formula, symmetry, system, theory, remark, γ_surf [J m-2]
B2 iron monosilicide (110), -, 9.7 Å thick film, DFT-LDA, -, 2.14
Ni3PtCo2 (010), Amm2, 7.7 Å thick film, r2SCAN meta-GGA, -, 2.28
VWO4 (110), I4_1md, 4.7 Å thick film, MACE-MPA-0 (machine-learned potential), -, 1.18
Al2MnMo3C2 (11-20), P3m1, 7.4 Å thick film, DFT (PBEsol), -, 2.73
MnSrF6 (11-20), R-3m, 7.1 Å thick film, r2SCAN+rVV10, -, 0.36
Zn6S5Te (100), C2, 5.8 Å thick film, r2SCAN meta-GGA, -, 0.56
BiNb5 (100), Cmmm, 9.2 Å thick film, rMS-RPBEl, doubtful: it includes the strain energy of another functional's geometry, 1.78
HgTl2GeTe4 (100), I-42m, 4.2 Å thick film, HSE06 hybrid DFT, -, 0.17
Tl2PdHgCl6, C2/m, "(010) surface, 10.2 Å film", DFT-LDA, doubtful: it includes the strain energy of another functional's geometry, 0.21
HfRhCuAl, F-43m, "(110) surface, 6.6 Å film", r2SCAN meta-GGA, -, 1.77
RhPt3, I4/mmm, "(100) surface, 9.7 Å film", HSE12s, doubtful: it includes the strain energy of another functional's geometry, 2.17
FeSeS (010), P2_1/c, 13.8 Å thick film, r2SCAN meta-GGA, -, 1.22
WNb (111), Fd-3m, 7.4 Å thick film, DFT (PBEsol), -, 3.31
AuAl, P63/mcm, "(0001) surface, 4.8 Å film", DFT (PBEsol), -, 1.07
AuZr2Ge2 (100), P4/mbm, 6.8 Å thick film, DFT-LDA, -, 1.88
SnZnCs2Te4 (100), I-42m, 9.0 Å thick film, r2SCAN meta-GGA, -, 0.19
TlKCl2 (110), Fm-3m, 5.3 Å thick film, HSE06 hybrid DFT, -, 0.13
La2LiO3H (010), Immm, 7.5 Å thick film, BLYP, doubtful: it includes the strain energy of another functional's geometry, 0.70
RuSc2GeSi (010), C2/m, 4.0 Å thick film, DFT (PBEsol), -, 2.04
Zn4O3S (100), I-42m, 9.6 Å thick film, vdW-DF2, doubtful: it includes the strain energy of another functional's geometry, 1.53
WMoAl2, P4mm, "(110) surface, 9.1 Å film", r2SCAN meta-GGA, -, 2.04
CsRbBr2F2, I4mm, "(110) surface, 11.8 Å film", DFT-LDA, doubtful: it includes the strain energy of another functional's geometry, 0.17
Ag2ClF2 (001), Fddd, 9.5 Å thick film, MS-PBEl, doubtful: it includes the strain energy of another functional's geometry, 0.08
Hf4ZrRh, P4/mmm, "(110) surface, 6.8 Å film", r2SCAN meta-GGA, -, 1.77